Calculated properties

RPBE on rescaled r2SCAN geometries gives an interstitial boron atom (B_i) in Ta [P42/mnm] (under 1 bar each of B2H6 and H2, if no compound forms) (remark: the same calculation in r2SCAN missed its lab check on heats of solution; beyond the dilute limit, so only a formal value) a log10 of the solubility in B atoms per host atom (100 °C) of 10.3, a log10 of the solubility in B atoms per host atom (400 °C) of 7.8 and a log10 of the solubility in B atoms per host atom (800 °C) of 6.7.